formula; symmetry; case; theory; remark; result
Cu₂GeSe₃; Cc; uniaxial strain ε = +1% along [100]; r2SCAN; -; "E_strain 0.527 meV/atom; σ (uniaxial, tension positive) 0.874 GPa"
Al₂Cr₃NbC₂; P3m1; -2% biaxial strain parallel to (0001); PET-MAD-S 1.6 (machine-learned potential); -; "E_strain 9.054 meV/atom; mean in-plane normal stress in the tension-positive convention -6.516 GPa"
ordered Ga₀.₂In₀.₆Al₀.₂N; R3m; uniaxial strain ε = -0.75% along [11-20]; r2SCAN; -; "E_strain 0.458 meV/atom; σ (uniaxial, tension positive) -1.438 GPa"
AuNaC₂; P4/mmm; -1% biaxial strain parallel to (001); PET-MAD-S 1.6 (machine-learned potential); -; "E_strain 0.766 meV/atom; mean in-plane normal stress in the tension-positive convention -0.689 GPa"
Mg2ZnSe2Te; I-4m2; +3.38% shear strain between [100] and [001]; PET-MAD-S 1.6 (machine-learned potential); -; "E_strain 2.740 meV/atom; shear stress τ 0.879 GPa"
enargite-type Cu₃PSe₄; -; -2% biaxial strain parallel to (001); PET-OMat-S (machine-learned potential); -; "E_strain 6.767 meV/atom; mean in-plane normal stress in the tension-positive convention -2.565 GPa"
K₃AsP₂; C2/c; uniaxial strain ε = +0.8% along [100]; PET-MAD-S 1.6 (machine-learned potential); -; "E_strain 0.092 meV/atom; σ (uniaxial, tension positive) 0.113 GPa"
ordered Sn₀.₄Ge₀.₆S₀.₂Se₀.₈; R3m; +1.2% biaxial strain parallel to (10-10); PBEsol; -; "E_strain 1.546 meV/atom; mean in-plane normal stress in the tension-positive convention 0.937 GPa"
PtFe₃Zr₈; C222; shear strain of +3.6% between the [001] and [010] directions; MACE-MPA-0 (machine-learned potential); -; "E_strain 1.704 meV/atom; shear stress τ 0.796 GPa"
TaSn2PtS8; P2/m; +1% biaxial strain in the (001) plane, other dimensions held; r²SCAN+rVV10; -; "E_strain 2.289 meV/atom; mean in-plane normal stress in the tension-positive convention 1.716 GPa"
HgCd₅S₃Te₃; Cm; +1.6% (001) biaxial strain, out-of-plane dimension fixed; PET-MAD-S 1.6 (machine-learned potential); -; "E_strain 4.633 meV/atom; mean in-plane normal stress in the tension-positive convention 1.499 GPa"
CoY; Cmcm; uniaxial strain ε = -1% along [100]; PET-OMAD-S (machine-learned potential); -; "E_strain 0.350 meV/atom; σ (uniaxial, tension positive) -0.675 GPa"
Be3Zn3S4Te2; P3m1; +1.5% biaxial strain in the (0001) plane; r2SCAN; -; "E_strain 4.278 meV/atom; mean in-plane normal stress in the tension-positive convention 2.308 GPa"
ZnCu₂GeS₄; Ama2; -1% biaxial strain parallel to (001); PET-MAD-S 1.6 (machine-learned potential); -; "E_strain 1.034 meV/atom; mean in-plane normal stress in the tension-positive convention -0.889 GPa"
AlCu₅Co₂; R-3m; uniaxial strain ε = -0.75% along [0001]; MACE-MPA-0 (machine-learned potential); -; "E_strain 0.438 meV/atom; σ (uniaxial, tension positive) -1.551 GPa"
W5Si3; I4/mcm; +1.6% biaxial strain in the (110) plane; SevenNet-l3i5 (machine-learned potential); -; "E_strain 8.757 meV/atom; mean in-plane normal stress in the tension-positive convention 5.884 GPa"
ZnCu₂GeTe₄; I-42m; +1% biaxial strain parallel to (110); r2SCAN; -; "E_strain 1.637 meV/atom; mean in-plane normal stress in the tension-positive convention 0.983 GPa"
Pt4Ag2InGa; P4/mmm; +1% biaxial strain in the (001) plane; PET-MAD-S 1.6 (machine-learned potential); -; "E_strain 1.606 meV/atom; mean in-plane normal stress in the tension-positive convention 1.536 GPa"
TlK₂CsCl₄; P2/m; +1.5% (010) biaxial strain, out-of-plane dimension fixed; PET-OMat-S (machine-learned potential); -; "E_strain 1.716 meV/atom; mean in-plane normal stress in the tension-positive convention 0.500 GPa"
MgCd3SSe3; P3m1; -4.5% biaxial strain in the (0001) plane; SevenNet-0 (machine-learned potential); -; "E_strain 28.12 meV/atom; mean in-plane normal stress in the tension-positive convention -3.550 GPa"
In₂Sc₂Al₃N₇; I4/mmm; +0.75% biaxial strain parallel to (001); PET-OMAD-S (machine-learned potential); -; "E_strain 1.335 meV/atom; mean in-plane normal stress in the tension-positive convention 2.650 GPa"
AlMn; P4/mmm; uniaxial strain ε = +1.5% along [110]; PET-OMat-S (machine-learned potential); -; "E_strain 1.420 meV/atom; σ (uniaxial, tension positive) 2.071 GPa"
Mn5Ga2Ge; I-4m2; +2% biaxial strain in the (001) plane; MACE-MPA-0 (machine-learned potential); not the ground state; "E_strain 3.241 meV/atom; mean in-plane normal stress in the tension-positive convention 1.889 GPa"
ordered Sn₀.₁₈₇₅Ge₀.₇₅Si₀.₀₆₂₅; R3m; +1.6% (0001) biaxial strain, out-of-plane dimension fixed; PBEsol; -; "E_strain 5.806 meV/atom; mean in-plane normal stress in the tension-positive convention 2.255 GPa"